r²SCAN ΔSCF run on InGaZnO4 in the amorphous phase, O atom (of a hydroxyl; neighbours Zn at 2.07 Å (which has 5 O), Zn at 2.09 Å (5 O), In at 2.26 Å (7 O); H at 0.988 Å; 0.99 Å from the defect) at interstitial H (charge +1; as a hydroxyl; nearest metals Zn at 2.2 Å, Zn at 2.4 Å, Zn at 2.7 Å, In at 2.7 Å and In at 2.9 Å) (remark: a learned potential made the glass; without the cell's charged background, about 0.2 eV higher per unit of positive charge) finished: core-level O 1s binding-energy shift (relative to its element's mean in the defect-free film) = 0.75 eV
r²SCAN ΔSCF on r²SCAN+rVV10 geometries run on OH-terminated amorphous SiO2 (4.1 OH nm⁻²), O atom (in a molecule with no bond to the surface; bonded to H and C; accepting an H bond from O, donating an H bond to O) of intact adsorbed iPrOH, θ = 0.69 nm⁻² (remark: not checked against measurements; one small patch, and a learned potential made the glass; the surface is metastable, as it has a lower form) finished: core-level O 1s binding-energy shift (relative to O bonded to H and C in gaseous iPrOH) = -0.20 eV, initial-state part of the O 1s shift (relative to O bonded to H and C in gaseous iPrOH) = 0.95 eV, final-state (screening) part of the O 1s shift (relative to O bonded to H and C in gaseous iPrOH) = -1.15 eV